First-principles data

DFT-LDA run on InLaSiGe (P3m1) finished: heat of formation = -0.5 eV/atom
SCAN+rVV10 run on PtPd2TeS5 (Cm) finished: heat of formation = -0.4 eV/atom
DFT-LDA run on VMo2P3 (R32) finished: heat of formation = -0.8 eV/atom
DFT (r2SCAN) run on ZnNbHfC (P-3m1) finished: heat of formation = -0.5 eV/atom
WC run on CsRb3H4Po4 (Imm2) (remark: doubtful: it includes the strain energy of another functional's geometry) finished: heat of formation = -0.5 eV/atom
PET-OMat-S (machine-learned potential) run on Rh2ZrSr (P4/mmm) finished: heat of formation = -0.6 eV/atom
PET-OMat-S (machine-learned potential) run on ZnCdS2 (I-42d) finished: heat of formation = -0.7 eV/atom
DFT (PBEsol) run on AgCuBa2O8 (P1) (remark: doubtful: it relaxed to a cell whose proportions differ from the given one's by over 8%) finished: heat of formation = -1.1 eV/atom
DFT (PBEsol) run on Sn2MgBaTe4 (P2/m) finished: heat of formation = -0.7 eV/atom
DFT (r2SCAN) run on AlTlPAs (P-4m2) finished: heat of formation = -0.3 eV/atom
DFT (r2SCAN) run on Pd2GeSb (Pmc21) finished: heat of formation = -0.4 eV/atom
DFT (PBEsol) run on Cs3SO4F (P-43m) finished: heat of formation = -2.1 eV/atom
PET-OMAD-S (machine-learned potential) run on Al4PtSi (R-3m) finished: heat of formation = -0.5 eV/atom
AM05 run on Ag2ScYGe2 (P3m1) finished: heat of formation = -0.6 eV/atom
SevenNet-l3i5 (machine-learned potential) run on Zn3HgSTe3 (R3m) finished: heat of formation = -0.4 eV/atom
DFT (r2SCAN) run on FeAsS4 (C2/m) (remark: not the ground state; doubtful: it includes the strain energy of another functional's geometry) finished: heat of formation = -0.2 eV/atom
DFT (PBEsol) run on WCs3O3F3 (R3) finished: heat of formation = -2.6 eV/atom
r2SCAN+SOC run on SnPd3Mg2 (P-3m1) finished: heat of formation = -0.7 eV/atom
optB86b-vdW run on SiGe2P4 (Fd-3m) (remark: doubtful: it includes the strain energy of another functional's geometry) finished: heat of formation = 0.2 eV/atom
LAK run on GePb5C2 (Pmm2) finished: heat of formation = 0.9 eV/atom
DFT (r2SCAN) run on langasite-type Ca3Al3Si2NbO14 finished: heat of formation = -3.3 eV/atom
DFT (r2SCAN) run on Au4BP (P4/mmm) finished: heat of formation = 0.5 eV/atom
PET-MAD-S 1.6 (machine-learned potential) run on Ba8SbP3 (Amm2) finished: heat of formation = -1.0 eV/atom
PET-OMat-S (machine-learned potential) run on Al3InBAs5 (R3m) finished: heat of formation = -0.2 eV/atom
AM05 run on Zn3PdSr (I4mm) finished: heat of formation = -0.3 eV/atom
SevenNet-l3i5+D3(BJ) (machine-learned potential) run on ZnBeBr4 (I222) finished: heat of formation = -1.1 eV/atom
r2SCAN+SOC run on Cd4SnSe5 (I4/mmm) finished: heat of formation = -0.6 eV/atom
MS2 run on MoNi2 (Fd-3m) finished: heat of formation = 0.0 eV/atom
r2SCAN+rVV10 run on TiAg4Te4 (I-42m) finished: heat of formation = -0.3 eV/atom
MACE-MPA-0 (machine-learned potential) run on SnZnPbS3 (P3m1) (remark: doubtful: it relaxed to a cell whose proportions differ from the given one's by over 8%) finished: heat of formation = -0.4 eV/atom
r2SCAN+SOC run on Tl2LiNa2Br5 (C2/m) finished: heat of formation = -1.5 eV/atom
AM05 run on MgPd5 (Cmmm) finished: heat of formation = -0.3 eV/atom